Calculations on $\mathrm{As_{Te}}$ (site 2 of 4) in Hg$_2$ZnSTe$_2$ (space group Cm, monoclinic) (25% As substitution) with DFT (PBEsol) yield a computed gap between filled and empty levels of 0.000 eV.
Calculations on TlCuSe (space group P4/nmm, tetragonal) with rev-vdW-DF2 yield a computed gap between filled and empty levels of 0.039 eV.